Simulation summary

Calculations on Ca2Sc2Sb2P (I4/mmm) with r²SCAN+rVV10 yield a plasma frequency of 2.27 eV, a rms Fermi velocity of 2.97 ×10⁵ m/s, a resistivity times mean free path of 30.5 ×10⁻¹⁶ Ω m², a lowest plasma frequency of 1.03 eV, a highest plasma frequency of 2.69 eV and a resistivity times mean free path along best axis of 22.0 ×10⁻¹⁶ Ω m².

Calculations on ZrIrPdCu (Pmmm) with r2SCAN yield a plasma frequency of 2.83 eV, a rms Fermi velocity of 4.80 ×10⁵ m/s, a resistivity times mean free path of 36.0 ×10⁻¹⁶ Ω m², a lowest plasma frequency of 2.78 eV, a highest plasma frequency of 2.85 eV and a resistivity times mean free path along best axis of 31.1 ×10⁻¹⁶ Ω m².